- polar orthorhombic (Pca21) HfO2 with Ce on 6.25% of the cation sites, (111) film at +1% biaxial strain, one quasi-random Hf30Ce2O64 cell: PBEsol (remark: not checked against measurements) orientationally averaged static dielectric constant, clamped cell 24.6, static dielectric constant normal to the film at fixed strain 23.8, mean high-frequency relative permittivity 5.31, long-axis (a) static dielectric constant, strain-clamped 21.6, static dielectric tensor component ε22 at constant strain 27.2, static dielectric constant parallel to the polarization axis c at constant strain 25.1
- rock-salt MgO supercell with 1 of its 16 Mg atoms replaced by Be, (001) film clamped to the lattice of NbN, space group Cm, pseudocubic axes a ≤ b, single domain at 0 K and fixed strain: PBEsol (remark: the same calculation in r2SCAN+rVV10 missed its lab check; r2SCAN+rVV10 misses the rise in permittivity seen in real (Be,Mg)O films) average static permittivity ⟨εs⟩ 14.7, static dielectric constant εs normal to the film plane 8.07, a-axis static dielectric constant 18.0, static dielectric constant along b 18.0, c-axis static dielectric constant 8.07